AuAgSn$_3$ in C2 / r2SCAN+rVV10 / computed E$_g$: 0.00 eV